DFT results

PET-OMAD-S (machine-learned potential) run on orthorhombic LaYAl2O6 (Imm2, No. 44), shear strain of +3.6% between the [001] and [100] directions finished: energy relative to the unstrained cell = 3.194 meV/atom, shear stress = 2.760 GPa
PET-OMAD-S (machine-learned potential) run on monoclinic ordered PdGe0.5Si0.5 (P2_1, No. 4), ε_biax = +1.6% in the (001) plane finished: energy relative to the unstrained cell = 3.190 meV/atom, mean in-plane stress, positive in tension = 2.221 GPa
DFT (LDA) run on tetragonal Hf2ZrTiO8 (P-4m2, No. 115), ε_biax = +1.6% in the (001) plane finished: energy relative to the unstrained cell = 5.927 meV/atom, mean in-plane stress, positive in tension = 4.743 GPa
PET-OMAD-S (machine-learned potential) run on tetragonal TiNi2AuZn2 (P4mm, No. 99), under biaxial strain of -2.4% in the (100) plane, other dimensions fixed finished: energy relative to the unstrained cell = 15.25 meV/atom, mean in-plane stress, positive in tension = -8.215 GPa
rigid-ion Morse (force field) run on rutile SnO2 (P42/mnm), -1% uniaxial strain along [001] finished: energy relative to the unstrained cell = 1.325 meV/atom, uniaxial stress, positive in tension = -3.566 GPa
PET-OMat-S (machine-learned potential) run on Cs2YAsSe (P-6m2), +2.4% uniaxial strain along [11-20], other dimensions held (remark: doubtful: it relaxed to a cell whose proportions differ from the given one's by over 8%) finished: energy relative to the unstrained cell = 3.069 meV/atom, uniaxial stress, positive in tension = 0.794 GPa
SevenNet-l3i5 (machine-learned potential) run on TaN (P63/mmc), -0.5% biaxial strain in the (11-20) plane finished: energy relative to the unstrained cell = 0.936 meV/atom, mean in-plane stress, positive in tension = -2.799 GPa
DFT-PBEsol run on cubic LaAlO3 (Pm-3m, No. 221), +1.5% uniaxial strain parallel to [111] finished: energy relative to the unstrained cell = 2.664 meV/atom, uniaxial stress, positive in tension = 5.517 GPa
MACE-MPA-0 (machine-learned potential) run on rhombohedral CoPd (R-3m, No. 166), ε_biax = -0.75% in the (10-10) plane finished: energy relative to the unstrained cell = 1.541 meV/atom, mean in-plane stress, positive in tension = -2.476 GPa
r2SCANh run on wurtzite CuCl, -1.6% uniaxial strain parallel to [1-100] (remark: doubtful: it includes the strain energy of another functional's geometry) finished: energy relative to the unstrained cell = -0.053 meV/atom
SevenNet-0 (machine-learned potential) run on monoclinic ordered Hf0.6Zr0.4N (C2/m, No. 12), under uniaxial strain of -2.4% in the [001] direction, other dimensions fixed finished: energy relative to the unstrained cell = 10.23 meV/atom, uniaxial stress, positive in tension = -12.08 GPa
GFN1-xTB (tight binding) run on triclinic ordered Si2.25Ge0.75N4 (P1, No. 1), under biaxial strain of -1.5% in the (100) plane, other dimensions fixed finished: energy relative to the unstrained cell = 6.461 meV/atom, mean in-plane stress, positive in tension = -6.018 GPa
DFT-PBEsol run on α-quartz-type GaAsO4 (P3_121, No. 152), under uniaxial strain of -2.4% in the [11-20] direction, other dimensions fixed finished: energy relative to the unstrained cell = 1.698 meV/atom, uniaxial stress, positive in tension = -1.209 GPa
PET-OMat-S (machine-learned potential) run on Pd2Cu2InSnBi2 (P3m1), +1.12% shear strain between [1-100] and [0001] finished: energy relative to the unstrained cell = 0.235 meV/atom, shear stress = 0.321 GPa
DFT-r2SCAN run on TaNbO5 (P2/m), -2.4% biaxial strain in the (001) plane finished: energy relative to the unstrained cell = 4.923 meV/atom, mean in-plane stress, positive in tension = -1.756 GPa
PBE+D3(BJ) run on trigonal In2SSe2 (P-3m1, No. 164), under biaxial strain of +2% in the (0001) plane, other dimensions fixed finished: energy relative to the unstrained cell = 7.462 meV/atom, mean in-plane stress, positive in tension = 2.365 GPa
DFT-PBEsol run on rhombohedral InGaO3 (R32, No. 155), ε_biax = -0.5% in the (0001) plane finished: energy relative to the unstrained cell = 0.740 meV/atom, mean in-plane stress, positive in tension = -1.904 GPa
PW91 run on hexagonal LaAgO2 (P-6m2, No. 187), ε_biax = -1.5% in the (0001) plane (remark: doubtful: it includes the strain energy of another functional's geometry) finished: energy relative to the unstrained cell = 3.252 meV/atom
DFT-PBEsol run on orthorhombic W2MoO9 (Cmmm, No. 65), -2.25% uniaxial strain parallel to [010] finished: energy relative to the unstrained cell = 8.904 meV/atom, uniaxial stress, positive in tension = -8.153 GPa
MACE-MPA-0 (machine-learned potential) run on KLaSn2O6 (P4/mmm), +0.8% biaxial strain in the (001) plane finished: energy relative to the unstrained cell = 1.533 meV/atom, mean in-plane stress, positive in tension = 2.193 GPa
DFT (LDA) run on rutile GeO2 (P42/mnm), +2% uniaxial strain along [100] finished: energy relative to the unstrained cell = 2.021 meV/atom, uniaxial stress, positive in tension = 3.761 GPa
Tersoff (force field) run on Ge3Si5 (P3m1), -1% biaxial strain in the (0001) plane finished: energy relative to the unstrained cell = 2.699 meV/atom, mean in-plane stress, positive in tension = -2.094 GPa
PET-OMat-S (machine-learned potential) run on hexagonal Mn6IrPt (P-6m2, No. 187), ε_biax = +1% in the (0001) plane finished: energy relative to the unstrained cell = 2.659 meV/atom, mean in-plane stress, positive in tension = 3.491 GPa
MACE-MPA-0 (machine-learned potential) run on rhombohedral NaTiNBr (R3m, No. 160), ε_biax = +3% in the (0001) plane finished: energy relative to the unstrained cell = 15.43 meV/atom, mean in-plane stress, positive in tension = 4.770 GPa
DFT-PBEsol run on Al2CS (R3m), -2.4% biaxial strain in the (0001) plane finished: energy relative to the unstrained cell = 16.12 meV/atom, mean in-plane stress, positive in tension = -7.274 GPa
MACE-MPA-0 (machine-learned potential) run on IrNiGeSi (Pmn21), +4.5% shear strain between [010] and [001] finished: energy relative to the unstrained cell = 9.541 meV/atom, shear stress = 4.747 GPa
DFT-r2SCAN run on monoclinic Hf6CN3 (Pm, No. 6), ε_biax = +1.5% in the (100) plane (remark: doubtful) finished: energy relative to the unstrained cell = 9.356 meV/atom
PBE+U run on SnGeTi2O8 (Pmmm), -0.8% uniaxial strain along [001] (remark: doubtful: it includes the strain energy of another functional's geometry) finished: energy relative to the unstrained cell = 4.679 meV/atom
vdW-DF-cx run on tetragonal ordered CdS0.5Se0.5 (P-4m2, No. 115), under biaxial strain of +3% in the (001) plane, other dimensions fixed finished: energy relative to the unstrained cell = 16.51 meV/atom, mean in-plane stress, positive in tension = 3.013 GPa
DFT-PBE run on monoclinic ordered Hf0.5Zr0.5O2 (P2_1/m, No. 11), ε_biax = -1.5% in the (010) plane finished: energy relative to the unstrained cell = 4.726 meV/atom, mean in-plane stress, positive in tension = -4.287 GPa
DFT-PBEsol run on Hf2Ti2S4TeSe3, two-dimensional crystal, uniaxial Δa/a0 = +1.5% at fixed transverse dimensions, with a the shortest lattice vector finished: energy relative to the unstrained cell = 1.653 meV/atom, uniaxial stress, positive in tension = 1.046 N/m
PET-OMat-S+D3(BJ) (machine-learned potential) run on fluorite CdF2 (Fm-3m, No. 225), ε_biax = +1.6% in the (111) plane finished: energy relative to the unstrained cell = 1.821 meV/atom, mean in-plane stress, positive in tension = 1.350 GPa